Calculated properties

Mg₂MnI₆, neutral Va_Mn in a sheet, 36-atom cell, from the pure elements by r²SCAN+rVV10 (remark: doubtful: it includes the strain energy of another functional's geometry) => defect formation energy 4.11 eV
PtPd3Se8 [C2/m], neutral Se-on-Pd antisite (site 2 of 2), 36-atom cell, from the pure elements by DFT-HSE06 (remark: doubtful: it includes the strain energy of another functional's geometry) => defect formation energy 1.75 eV
rhombohedral Ga₄Al₂PAs₅ [R3, no. 146], neutral Ga_P, 48-atom cell, from the pure elements by PET-OMat-S (machine-learned potential) => defect formation energy 2.08 eV
tetragonal MgCuIn₄ [I4/mcm, no. 140], neutral Va_Cu, 24-atom cell, from the pure elements by rev-vdW-DF2 (remark: doubtful: it includes the strain energy of another functional's geometry) => defect formation energy 0.38 eV
monoclinic CsPdTe [C2/m, no. 12], neutral Va_Cs, 36-atom cell, from the pure elements by DFT-r2SCAN => defect formation energy 2.38 eV
monoclinic InCrGaF₆ [C2, no. 5], neutral Va_F (site 1 of 3), 27-atom cell, from the pure elements by DFT-PBEsol => defect formation energy 3.74 eV
cubic Cs₂OsCl₆ [Fm-3m, no. 225], neutral Va_Os, 36-atom cell, from the pure elements by PET-OMat-S (machine-learned potential) => defect formation energy 4.45 eV
ScRu2Ga2 [P4/mbm], neutral Sc-on-Ru antisite, 30-atom cell, from the pure elements by r²SCAN+SOC (remark: doubtful: it includes the strain energy of another functional's geometry) => defect formation energy 0.65 eV
monoclinic InGaAlSb₃ [Cm, no. 8], neutral Ga_In, 36-atom cell, from the pure elements by DFT-PBEsol => defect formation energy -0.05 eV
SrLaIn [P63/mmc], neutral In-on-Sr antisite, 36-atom cell, from the pure elements by DFT-r2SCAN => defect formation energy -0.21 eV
monoclinic Cu₂HgBr₃I [Cm, no. 8], neutral Br_I, 35-atom cell, from the pure elements by DFT-PBEsol => defect formation energy -0.09 eV
tetragonal FeNi₆Ge [P4/mmm, no. 123], neutral Ge_Ni (next to 4 Ge and 8 Ni), 32-atom cell, from the pure elements by MACE-MPA-0 (machine-learned potential) => defect formation energy 0.73 eV
ZnPSeS2, neutral Se-on-P antisite in a sheet, 30-atom cell, from the pure elements by DFT-HSE06 (remark: doubtful: it includes the strain energy of another functional's geometry) => defect formation energy 2.84 eV
Cd8Se7Te [Pm], neutral Se vacancy (site 2 of 5), 32-atom cell, from the pure elements by DFT-HSE06 => defect formation energy 3.23 eV
tetragonal Ag₅InF₈ [I-4, no. 82], neutral Va_Ag (11-fold site), 28-atom cell, from the pure elements by SevenNet-0 (machine-learned potential) => defect formation energy 0.46 eV
CaMg2Al2N4 [Cm], neutral Ca-on-Mg antisite (4-fold site), 27-atom cell, from the pure elements by TPSS (remark: doubtful: it includes the strain energy of another functional's geometry) => defect formation energy 1.02 eV